Simulation summary

* zinc-blende SiGe, Geᵢ center, an ordered alloy, charge +1, spin 1/2, about Cs symmetry, nucleus: Si with 4 Ge at 2.40 to 2.51 Å and 1 Si at 2.44 Å, 2.44 Å from the atom with the most spin, mean of 2 alike: r2SCAN on HSE06 geometries (remark: this charge is never the stable one) atomic spin population (Voronoi partitioning) 0.038 electrons
* fluorine–niobium neutral-atom pair in isolation, lowest electronic state found, relative to the separate atoms: scalar-relativistic r2SCAN (remark: not checked against measurements) interaction potential at an internuclear distance of 1.1 Å 25.79 eV, interaction potential at an internuclear distance of 1.2 Å 13.44 eV, interaction potential at an internuclear distance of 1.3 Å 5.634 eV, interaction potential at an internuclear distance of 1.4 Å 0.708 eV, interaction potential at an internuclear distance of 1.5 Å -2.371 eV, interaction potential at an internuclear distance of 1.6 Å -4.308 eV